First-principles data

formula	space group	functional	result
trigonal AuGeBi	P3m1, trigonal	DFT-PBEsol	electronic density of states near the Fermi level (within about 0.2 eV) 0.457 states/eV per atom; average electron speed at the Fermi level 10.94 10⁵ m/s; second-order elastic constant C11 73.13 GPa; second-order elastic constant C12 49.56 GPa; second-order elastic constant C13 64.63 GPa; second-order elastic constant C33 77.98 GPa
tetragonal CrMnAl	I4mm, tetragonal	DFT-PBEsol	electronic density of states near the Fermi level (within about 0.2 eV) 0.508 states/eV per atom; average electron speed at the Fermi level 3.266 10⁵ m/s; modulus of rigidity (Hill average) 140.5 GPa; VRH-averaged elastic modulus E 345.6 GPa; second-order elastic constant C11 407.3 GPa; second-order elastic constant C12 104.3 GPa